Calculated properties

According to r2SCAN+rVV10, SnKCsSe$_{2}$S (C2/m) has an average partial charge on cesium by Bader partitioning of 0.80 e, an average partial charge on potassium by Bader partitioning of 0.83 e, an average partial charge on tin by Bader partitioning of 1.38 e, an average partial charge on selenium by Bader partitioning of -1.00 e and an average partial charge on sulfur by Bader partitioning of -1.02 e.

At the r2SCAN+rVV10 level, C24H28N2O6 (P-1) shows an average partial charge on carbon by Bader partitioning of 0.24 e, an average partial charge on hydrogen by Bader partitioning of 0.16 e, an average partial charge on oxygen by Bader partitioning of -1.23 e and an average partial charge on nitrogen by Bader partitioning of -1.33 e.

According to r2SCAN+U, tetragonal spinel Mn$_{2}$CoO$_{4}$ has an average partial charge on cobalt by Bader partitioning of 1.39 e, an average partial charge on manganese by Bader partitioning of 1.81 e and an average partial charge on oxygen by Bader partitioning of -1.25 e.

At the r2SCAN level, Fr2NaYF6 (Fm-3m) shows an average partial charge on francium by Bader partitioning of 0.93 e, an average partial charge on sodium by Bader partitioning of 0.91 e, an average partial charge on yttrium by Bader partitioning of 2.35 e and an average partial charge on fluorine by Bader partitioning of -0.85 e.

At the r2SCAN level, In$_{7}$Cu$_{5}$Mg (Imm2) shows an average partial charge on magnesium by Bader partitioning of 1.54 e, an average partial charge on copper by Bader partitioning of -0.30 e and an average partial charge on indium by Bader partitioning of -0.01 e.

At the r2SCAN level, BiOF (R$\bar{3}$m) shows an average partial charge on bismuth by Bader partitioning of 2.08 e, an average partial charge on oxygen by Bader partitioning of -1.26 e and an average partial charge on fluorine by Bader partitioning of -0.81 e.

According to r2SCAN, Zn$_{5}$PtSc$_{6}$ (Cmmm) has an average partial charge on scandium by Bader partitioning of 1.49 e, an average partial charge on platinum by Bader partitioning of -2.43 e and an average partial charge on zinc by Bader partitioning of -1.31 e.

According to r2SCAN, MnCuOSe (P4/nmm) has an average partial charge on copper by Bader partitioning of 1.13 e, an average partial charge on manganese by Bader partitioning of 1.18 e, an average partial charge on oxygen by Bader partitioning of -1.15 e and an average partial charge on selenium by Bader partitioning of -1.16 e.

According to r2SCAN, NiSrBN (P4/nmm) has an average partial charge on strontium by Bader partitioning of 1.47 e, an average partial charge on nickel by Bader partitioning of -0.11 e, an average partial charge on boron by Bader partitioning of 0.70 e and an average partial charge on nitrogen by Bader partitioning of -2.05 e.

At the r2SCAN+rVV10 level, NbBa$_{2}$S$_{4}$ (I4/mmm) shows an average partial charge on barium by Bader partitioning of 1.50 e, an average partial charge on niobium by Bader partitioning of 1.91 e and an average partial charge on sulfur by Bader partitioning of -1.23 e.

At the r2SCAN level, CuScGe$_{2}$ (Cmcm) shows an average partial charge on scandium by Bader partitioning of 1.56 e, an average partial charge on copper by Bader partitioning of -0.40 e and an average partial charge on germanium by Bader partitioning of -0.58 e.

At the r2SCAN level, Heusler Ru2TaGa (Fm-3m) shows an average partial charge on ruthenium by Bader partitioning of -0.90 e, an average partial charge on tantalum by Bader partitioning of 1.42 e and an average partial charge on gallium by Bader partitioning of 0.37 e.